r2SCAN+rVV10 predicts that a surface Co atom (bonded to 9 Co, and to B and Cl of the adsorbate; 0.1 Å above the adsorbate-free surface's top heavy atom; one of 3 alike) beside intact adsorbed BCl3 on bare Co(0001) (coverage 1.19 per nm²) (remark: at best metastable, as a reacted form is lower) has a shortest Co–Co bond of 2.44 Å, an upper end of the Co–Co bond-length range of 2.50 Å, a Co–B(ads) bond length of 2.23 Å and a Co–Cl(ads) bond length of 2.39 Å.